DFT results

Ge1 Sn3 Te4 (P2/c, #13), uniaxial strain ∥ [001]: +1.5% | mBJ | median energy of the optical transitions 1.668 eV
Ba2BiTaO6 (C2/m), -0.75% uniaxial strain along [001] | TASK | median energy of the optical transitions 8.317 eV
Ca1 S3 Sn2 (P-3m1, #164) | BEEF-vdW | median energy of the optical transitions 3.482 eV
Cd2 S1 Se3 Zn2 (P-421m, #113) | PBEsol | median energy of the optical transitions 5.072 eV | hole mass (harmonic mean over directions) 0.209 m_e
PbGe2SSe2 (Imm2) | LAK | median energy of the optical transitions 3.485 eV
Al2 In3 Sb5 (R3m, #160) | r2SCAN-L | median energy of the optical transitions 3.246 eV
CdSnO3 (R-3c), -2% biaxial strain in the (0001) plane | PBEsol | median energy of the optical transitions 7.751 eV | energy relative to the unstrained cell 11.27 meV/atom | mean in-plane stress, positive in tension -7.194 GPa
α-carbon monoxide, uniaxial strain ∥ [001]: -1.2% | HSE06+D3 | median energy of the optical transitions 12.59 eV
Ag3 F7 Hf1 (R3m, #160) | PBEsol (remark: doubtful: two programs disagree under PBEsol) | median energy of the optical transitions 8.452 eV
tetragonal BaTiO3 (P4mm) | r²SCAN (remark: doubtful: two programs disagree under PBEsol) | median energy of the optical transitions 6.931 eV
Au1 O7 S2 Ta1 (Cmcm, #63), keeping the AgS2TaO7 lattice | rev-vdW-DF2 | median energy of the optical transitions 6.568 eV
Br3 Cl1 Cs2 Ge1 (Immm, #71) | PBEsol | median energy of the optical transitions 5.259 eV
scheelite-type SrZnF4, +1.5% biaxial (100) strain at constant perpendicular cell length | PBEsol | median energy of the optical transitions 12.70 eV | energy relative to the unstrained cell 1.785 meV/atom | mean in-plane stress, positive in tension 1.943 GPa
Mg2C3 (Pnnm) | r²SCAN | median energy of the optical transitions 5.121 eV
Mg2Ge5ZnO8 (P4mm), at 1 GPa | rev-vdW-DF2 | median energy of the optical transitions 5.042 eV
CaH2 (Fm-3m) | HSE06+BSE | median energy of the optical transitions 4.438 eV
Ba3Mg2Cu2As4 (P-3m1) | PBEsol | median energy of the optical transitions 2.881 eV
Ca3 O4 Zn1 (Amm2, #38) | PBEsol | median energy of the optical transitions 7.565 eV
fergusonite lutetium niobate, under biaxial strain of +4.5% in the (001) plane | r²SCAN | median energy of the optical transitions 8.739 eV
Si (P42/mnm) | optPBE-vdW | median energy of the optical transitions 3.768 eV | energy relative to the P43212 structure -41.19 meV/atom
Ba2 F2 Li2 S1 Te1 (P4mm, #99) | rev-vdW-DF2 | median energy of the optical transitions 5.850 eV
chalcopyrite silver gallium selenide (I-42d, #122), [001]–[110] shear strain: +1.12% | r²SCAN | median energy of the optical transitions 4.837 eV | energy relative to the unstrained cell 0.202 meV/atom | shear stress 0.239 GPa
CsSrBi (P4/nmm), at 2 GPa | mBJ | median energy of the optical transitions 3.869 eV
Pb2HgO2Cl2 (C2/m), +2.4% biaxial strain in the (010) plane | HSE06+BSE | median energy of the optical transitions 5.781 eV
Cu1 F1 Se1 Sr1 (P4/nmm, #129), under biaxial strain of +1.5% in the (001) plane | r²SCAN | median energy of the optical transitions 6.008 eV | energy relative to the unstrained cell 2.377 meV/atom | mean in-plane stress, positive in tension 1.456 GPa
KNbO3 (Pm-3m), +1% uniaxial strain along [001] | PBEsol | median energy of the optical transitions 5.018 eV | energy relative to the unstrained cell 1.402 meV/atom | uniaxial stress, positive in tension 3.730 GPa
Y2Ga4ScAlN8 (Amm2) | PBEsol | median energy of the optical transitions 5.787 eV
Ga5 H9 (I4mm, #107) | r2SCAN+D4 | median energy of the optical transitions 5.678 eV
Ge1 Hg3 O4 (P1, #1) | PBEsol | median energy of the optical transitions 4.931 eV
Mg3 S3 Te1 Zn1 (Pm, #6) | HSE06+BSE | median energy of the optical transitions 5.414 eV
Cd1 F6 Ga1 In1 (P312, #149) | SCAN+rVV10 | median energy of the optical transitions 7.473 eV
BaTiAs2O8 (P-3) | PBEsol | median energy of the optical transitions 7.607 eV